Simulation summary

Calculations on CoNi (P2/m) with PBEsol yield a minimum pair distance r_min around Ni sites of 2.437 Å.

With PBEsol, we obtain for Na₂NiO₂ (P2₁/m) a minimum pair distance r_min around Ni sites of 1.862 Å.